| Crystal | Functional | Remark | lg(k_fwd/s⁻¹) at 200 °C | lg(k_fwd/s⁻¹) at 300 °C | lg(k_fwd/s⁻¹) at 400 °C | log10 of the reverse rate coefficient in s⁻¹ per surface site at 300 °C, for unit coverages of the reacting species | log10 of the reaction probability per gas-surface collision at 300 °C |
|---|---|---|---|---|---|---|---|
| reaction Mo(CH2CHCH2)Cp(CO)2* → MoCp(CO)2* + CH2CHCH2* on Mo(111) | harmonic transition-state theory on r²SCAN+rVV10//rev-vdW-DF2 | the same calculation in rev-vdW-DF2 missed its lab check on barriers | 9.4 | 10.3 | 11.0 | -5.3 | 0.0 |